DFT results

Compound, Space group, Case, Method, Remark, Result
reaction Ru(C4H6)(CO)(g) + e⁻ → Ru(C4H6)⁻(g) + CO⁺(g) + e⁻, -, ligand: butadiene, r²SCAN-D4//ωB97X-D3(BJ), not checked against measurements, 0 K thermochemical threshold energy 16.02 eV
self-trapped holes (a peroxide at charge +2) in amorphous Ga-Zn oxide (Ga:Zn = 1:1), -, "on atoms within a few Å of an O site at the top of the valence band, originally bonded to Zn at 1.89 Å, Zn at 1.90 Å, Zn at 1.91 Å, Fermi level at the conduction band minimum, against the perfect film", r2SCAN, "a learned potential made the glass; not checked against measurements, and a related check on crystals missed; one site in one model; the holes would rather be in the valence band", defect formation energy E^f[X^q] for q = +2 4.28 eV
clean a-HfO2 slab, -, surface Hf atom (bonded to 6 O; 2.1 Å below the surface's top heavy atom), PBEsol ΔSCF on r²SCAN+rVV10 geometries, "its lab check passed, but had no case like this; one small patch, and a learned potential made the glass; its calibration, in a metal, may not carry over; less sure for a transition metal in a compound", Hf 4f7/2 XPS binding energy on the vacuum scale with single-line experimental calibration 21.79 eV
Al diffusion along the coincidence interface of Cu(111) with C-terminated 3C-SiC(-1-1-1), -, "13:9 heterointerface supercell, azimuthal angle 13.9°, misfit strain of -1.4% and -1.4% accommodated in SiC", PBEsol, the same calculation in r2SCAN missed its lab check; an idealized interface, "vacancy-mediated migration barrier of substitutional Al on Cu sites along [-101], as an Al–vacancy pair 0.78 eV; vacancy-mediated migration barrier of substitutional Al on Cu sites along [1-21], as an Al–vacancy pair 0.78 eV"
Mo (molybdenum), Im-3m, "pair of hydrogen and nitrogen interstitials, 108-atom host supercell", r2SCAN, "not checked against measurements; the interaction reaches far, so further shells and periodic images may matter; only an order of magnitude, with no vibrational entropy", "equilibrium log₁₀[c_pair/(c_1 c_2)] in dilute solution at 100 °C (c_1 and c_2 for unpaired atoms, all concentrations per host atom) 1.7; equilibrium log₁₀[c_pair/(c_1 c_2)] in dilute solution at 400 °C (c_1 and c_2 for unpaired atoms, all concentrations per host atom) 1.2"
surface dissociation step AlHF2* + * → AlHF* + F* on Al/Rh-terminated RhAl(110), -, -, r²SCAN+rVV10//rev-vdW-DF2, the same calculation in rev-vdW-DF2 missed its lab check, activation energy (E_a) relative to the adsorbed reactant state 1.09 eV; transition-state energy referenced to the vapor-phase reactant -1.94 eV
silicon nitride wet-etch step in which aqueous HF with acetic acid breaks the Si-N bond of the model cluster Si(NH2)3-NH2, -, "with 3 extra water molecules treated explicitly, 1 mol L⁻¹ preassembled etchant, via an associative pathway", ωB97M-V/SMD//B3LYP-D4, "this method missed its lab check; in ωB97M-V/SMD it lies below a neighboring minimum, so is no barrier from that side", "ΔG of TS2 vs. separated reactants (H transfer, 25 °C) -51.1 kJ mol⁻¹; G_rel of the 3rd TS (Si-O bond-forming step, T = 25 °C, zero at separated reactants) -44.0 kJ mol⁻¹; ΔG(TS4) vs. separated reactants (H transfer, 25 °C) -53.8 kJ mol⁻¹"
Ta(NH2)(HF)F* dissociation into Ta(NH2)F* + HF* on the nitrogen-terminated (10-11) surface of ε-TaN, -, -, harmonic transition-state theory on rev-vdW-DF2, this method missed its lab check on barriers; freeing the products takes more than this barrier; a reactant or product has no intact minimum, log₁₀ of the forward rate constant k_f (s⁻¹) at 200 °C 12.0; log₁₀ of the forward rate constant k_f (s⁻¹) at 300 °C 12.2; log₁₀ of the forward rate constant k_f (s⁻¹) at 400 °C 12.3
short-circuited Ru(0001)/Hf0.5Zr0.5O2(111)/Ru(0001) capacitor with a polar Pca2_1 film, -, "cation-ordered monodomain film of 6 cation layers, hcp Ru strained to the film lattice, sharp interfaces, P relative to cubic fluorite, top interface with 1/2 excess F per terminal cation, P toward the bottom electrode", PBEsol on r²SCAN+rVV10 geometries, not checked against measurements; includes any change in the interface's reconstruction, "energy change from the stoichiometric interface (relative to F2 at 0 K, uncorrected) -3.04 eV per F added"
diamond cubic Si, Fd-3m, "Al on Si's site next to Zn on Si's site, charge 0, spin 1/2, about Cs symmetry, nucleus: Si with 3 Si at 2.34 to 2.37 Å and 1 Al at 2.41 Å, 4.52 Å from the atom with the most spin, mean of 2 alike", PBEsol on HSE06 geometries, the cell is far too small for this state, ∫(ρ↑ − ρ↓) dV over the atom's Voronoi cell 0.021 electrons
"amorphous mixed oxide of indium, gallium and zinc in the atomic proportions 2:1:1", -, "O atom (bonded to 3 In; 3.12 Å from the defect) at an O vacancy holding one H (charge +1; as H on metal; the missing O was bonded to 4 In; nearest metals In at 2.0 Å, In at 2.3 Å, In at 2.5 Å, In at 2.7 Å and In at 3.6 Å)", LAK on r²SCAN geometries, such values missed their lab check; a learned potential made the glass, ¹⁷O quadrupole coupling constant (C_Q) 4.38 MHz
amorphous InGaZnO4 (cooled at 3 K/ps), -, "In atom (neighbours O at 2.01, 2.02, 2.13, 2.30 and 2.46 Å; nearest metal Zn at 3.18 Å; 3.83 Å from the defect) at interstitial H (charge +1; as a hydroxyl; nearest metals Ga at 2.3 Å, Ga at 2.7 Å, In at 2.8 Å, Zn at 2.9 Å and In at 3.0 Å)", HSE06 on r²SCAN geometries, "such values missed their lab check, which had only other elements; a learned potential made the glass; includes a lasting rearrangement of the glass", ¹¹⁵In quadrupole coupling C_Q (eQV_zz/h) -342 MHz; EFG asymmetry parameter η 0.86
gas-phase dissociative electron attachment e⁻ + Pt(allyl)2 → Pt(allyl) + allyl⁻, -, -, ωB97M-V//ωB97X-D3(BJ), not checked against measurements, 0 K thermochemical threshold energy 3.58 eV
gas-phase reaction [AlH2(NEtMe)]2 → 2 AlH2(NEtMe), -, -, a collision-limit estimate on r²SCAN-D4//PBE0-D3(BJ), not checked against measurements, "upper-bound log10 k(p→∞) at 200 °C, with k in s⁻¹ -4.6; upper-bound log10 k(p→∞) at 300 °C, with k in s⁻¹ -0.2; upper-bound log10 k(p→∞) at 400 °C, with k in s⁻¹ 2.9"
Si substituting for Ti at the coincidence interface of C54 TiSi2(001) with two sheets of graphene, -, "one antisite atom per 0.59 nm², matched at 1:4 surface cells, rotated by 0.1°, graphene strained by -2.8% and -3.4%, with a the shortest axis and c the longest", r²SCAN+rVV10, "the same calculation in r2SCAN missed its lab check; an idealized interface, with no sites tried inside the graphene", "change in work of separation per antisite atom from the Rice–Wang model, antisite on the TiSi2 fracture surface, negative for embrittlement -0.64 eV; change in work of separation normalized by interface area, antisite atom on the TiSi2 fracture surface -0.17 J/m²"
gas-phase reaction IrCp(CO)(SMe2) → IrCp(SMe2) + CO, -, -, a collision-limit estimate on CCSD(T)//PBE0-D3(BJ), not checked against measurements; a ground state's spin is unsure, "upper-bound log10 k(p→∞) at 200 °C, with k in s⁻¹ -11.5; upper-bound log10 k(p→∞) at 300 °C, with k in s⁻¹ -6.2; upper-bound log10 k(p→∞) at 400 °C, with k in s⁻¹ -2.5"
gas-phase dissociative ionization e⁻ + ZrCpH → ZrH + Cp⁺ + 2 e⁻, -, -, PBE0-D3(BJ)//ωB97X-D3(BJ), not checked against measurements; a ground state's spin is unsure, 0 K thermochemical threshold energy 12.87 eV
gaseous ZnEt(OMe), -, name: ethyl(methoxo)zinc, ωB97X-D3(BJ), -, Zn Hirshfeld charge 0.55 e; total Hirshfeld charge of the C₂H₅ ligand -0.19 e; total Hirshfeld charge of the OCH₃ ligand -0.36 e
otherwise hydrogen-terminated 4H-SiC(0001) surface with steps one bilayer high, -, "reaction H(g) + NH2* → NH* + H2(g) (abstraction by a radical) at a surface C atom at a step's edge, neighbouring C atom carrying H, lateral cell area 2.62 nm²", r²SCAN+rVV10, -, "ZPE correction to the reaction energy, separated reactants → separated products -0.11 eV"
a-Al2O3 with a surface OH coverage of 7.2 per nm², -, "reaction WF6 → WF5* + F*, surface cell area 1.11 nm²", HSE06-D3(BJ)//r²SCAN+rVV10, r2SCAN+rVV10 missed its lab check on barriers; a higher saddle may lie on the way; includes a surface proton's move; one patch of a glass that a learned potential made; other bonds change too; the saddle may be that of another motion; the slab has a lower form, activation energy E_a referenced to the adsorbed state 0.36 eV
rearranged IrOBr4⁺ → IrOBr3⁺ + Br (gas phase), -, -, ωB97M-V//ωB97X-D3(BJ), not checked against measurements, D(0 K) 1.26 eV
"2H-WSe2:Ta (P63/mmc, [Ta] = 5.0×10²⁰ cm⁻³, 3.12% of W sites)", -, "layered crystal in bulk form, neutral dopant superlattice, r2SCAN+rVV10 cell parameters of the undoped host, SOC excluded", r²SCAN on r²SCAN+rVV10 geometries, not checked against measurements, "doped-to-undoped band velocity ratio at the Fermi surface, corrected for supercell band folding 0.97; spectral weight of the unfolded band at the Fermi surface 79 %; Ta character of the band at the Fermi surface 6.0 %; projected weight of the undoped band on the atom to be replaced, at the Fermi surface 2.3 %"
an isolated pair of neutral H and Cs atoms, -, "lowest electronic state found, classical scattering by the repulsive part of the potential, by centre-of-mass energy", scalar-relativistic ωB97M-V, not checked against measurements, diffusion cross-section Q⁽¹⁾ at E = 100 eV 1.40 Å²; diffusion cross-section Q⁽¹⁾ at E = 300 eV 0.620 Å²; diffusion cross-section Q⁽¹⁾ at E = 1000 eV 0.221 Å²; diffusion cross-section Q⁽¹⁾ at E = 3000 eV 0.0715 Å²
Ru (ruthenium metal), P6_3/mmc, Mg solute atom at an Ru lattice site near the I2 SF on (0001), r2SCAN, this method missed its lab check; the reference site may not be converged, "change in fault energy per 1% of sites, estimated for a dilute random solid solution -28.5 mJ/m²"